DFT results

[r2SCAN meta-GGA] tetragonal ZnAuPtPd (P4/mmm), SL with (m, n) = (2, 2): density = 15.33 g cm⁻³, average nearest-neighbor distance = 2.760 Å, lattice parameter along the a axis = 3.999 Å, lattice constant c = 15.28 Å, average nearest-neighbor distance around Pd (CN = 12) = 2.779 Å, average nearest-neighbor distance around Pt (CN = 12) = 2.793 Å
[r2SCAN meta-GGA] Ti3Pt (Pm-3m): N(E) within ~0.4 eV of EF = 1.335 states/eV per atom
[DFT (PBEsol)] tetragonal Cu4Ni3Mo (P-4m2): N(E) within ~0.4 eV of EF = 0.991 states/eV per atom, maximum site-projected spin moment = 0.000 μB
[MS2] SnPbSb2O4ICl (Amm2), 1 + 1 superlattice: calculated E_gap = 1.48 eV
[MACE-MPA-0 (machine-learned potential)] tetragonal CuCo2Ti (P4/mmm): compression modulus = 191 GPa
[AM05] B19 AuTi martensite: net magnetization = 0.20 μB/atom
[DFT (PBEsol)] hexagonal CuCeSi (P63/mmc): calculated E_gap = 0.00 eV
[HSE06 hybrid DFT] orthorhombic PtNiNb (Pmmm), SL with (m, n) = (1, 1) (remark: doubtful: it includes the strain energy of another functional's geometry): formation energy from the elements = -0.55 eV/atom